Calculated properties

formula  system  method  remark  energy of the segregated solute minus that of the solute on a substitutional site in bulk TiSi2 [eV]
Ni-for-Ti substitutional defect at the coincidence heterointerface between C54 TiSi2(001) and Si-terminated 3C-SiC(111)  substituting on the most open Ti site, one solute atom per 0.59 nm², matched at 3:7 surface cells, rotated by 10.7°, SiC strained by 1.6% and 1%, with a the shortest axis and c the longest  r2SCAN meta-GGA  not checked against measurements; an idealized interface, with no sites tried inside the SiC  0.33